Computed values

Q: What does r²SCAN ΔSCF on r²SCAN+rVV10 geometries give for a surface Al atom (bonded to 6 Al, and to F of the adsorbate; 0.3 Å above the adsorbate-free surface's top heavy atom) beside reacted SF6 (split into F3S (with no bond to the surface) and 3 × F (on Al)) on Al(111) (clean surface) (adsorbate coverage of 0.91 per nm²) (remark: its lab check passed, but had no case like this; other products may be lower)?
A: The BE(Al 2p3/2) relative to the Fermi edge with single-line experimental calibration is 72.90 eV, the Al 2p3/2 BE shift from the substrate signal is 0.25 eV, the initial-state component of the Al 2p3/2 binding energy shift with respect to the substrate line is -0.02 eV and the final-state relaxation term in BE(Al 2p3/2) − BE(substrate Al 2p3/2) is 0.27 eV.

Q: What does r²SCAN ΔSCF on r²SCAN+rVV10 geometries give for a surface Al atom (bonded to 4 O, and to N of the adsorbate; 1.7 Å below the adsorbate-free surface's top heavy atom) beside intact adsorbed Mo(NtBu)2(NMe2)2 on a-Al2O3 functionalized with OH at 7.2 groups/nm² (adsorbate coverage of 0.45 per nm²) (remark: its lab check passed, but had no case like this; one small patch, and a learned potential made the glass; the surface is metastable, as it has a lower form; its calibration, in a metal, may not carry over; at best metastable, as a reacted form is lower; a bond of the surface opens)?
A: The Al 2p3/2 BE (vs. E_vac of the adsorbate-free surface, one-point calibration to experiment) is 79.57 eV.